DFT results

Calculations on MoO3·2H2O (space group P21) with r2SCAN+rVV10 yield a net magnetic moment μ of 0.00 Bohr magnetons per atom.
With BEEF-vdW, we obtain for Ti3CdB4 (space group R-3m) (compare: mixture) a BEEF-vdW formation energy of -0.789 eV atom⁻¹, a BEEF-vdW ensemble spread in E_form of 0.079 eV atom⁻¹, an ensemble uncertainty of the reaction energy for formation from the competing phases of 15 meV/atom and a share of ensemble functionals that energetically favor it over the mixture of competing phases of 2 %.